First-principles data

| compound | space group | system | method | result |
|---|---|---|---|---|
| L12 Ni$_{3}$In | - | +1.2% [001] uniaxial strain | HSE06 | electronic density of states near the Fermi level (within about 0.2 eV) 0.324 states/eV per atom; DOS spin polarization near E$_{F}$ -4.24 %; largest atomic spin magnetic moment 0.585 Bohr magnetons; energy relative to the unstrained structure 0.574 meV per atom; uniaxial stress (tension positive) 1.150 GPa |
| monoclinic CH$_{2}$ClF | P2$_{1}$, no. 4 | external pressure of 4 GPa | r2SCAN+D3(BJ) | softest optical mode frequency at q = 0 (negative if unstable) 103.7 cm⁻¹ |
| cubic PdSi$_{2}$ | Fm$\bar{3}$m, no. 225 | - | PET-OMAD-S (machine-learned potential) | bulk modulus B 134 GPa |
| rhombohedral InAl$_{3}$P$_{2}$As$_{2}$ | R3m, no. 160 | external pressure of 2 GPa | PBEsol | theoretical bandgap energy 1.14 eV |
| rhombohedral Sc$_{2}$CF$_{2}$ | R$\bar{3}$m, no. 166 | under biaxial strain of +0.75% in the (0001) plane | HSE06+D3 | atomic volume 13.4 A^3/atom |
| monoclinic Sc$_{3}$Rb$_{2}$CuO$_{6}$ | C2/m, no. 12 | - | HSE06 | crystallographic density D$_{x}$ 4.515 g/cm^3; mean nearest-neighbour (NN) spacing 2.139 Å; unit-cell parameter a 5.704 Å; b 9.645 Å; c 6.263 Å; conventional unit-cell parameter β 96.62 degrees |
| chalcopyrite ZnGeSb2 | I-42d | +1.5% biaxial strain in the (001) plane | PET-OMAD-S (machine-learned potential) | softest optical mode frequency at q = 0 (negative if unstable) 51.44 cm⁻¹ |
| tetragonal Ta$_{5}$Pd | P4/mmm, no. 123 | - | PBEsol | crystallographic density D$_{x}$ 16.30 g/cm^3; mean nearest-neighbour (NN) spacing 2.807 Å; unit-cell parameter a 3.282 Å; c 9.564 Å; average nearest-neighbor distance at the 8-coordinate Pd site 2.808 Å |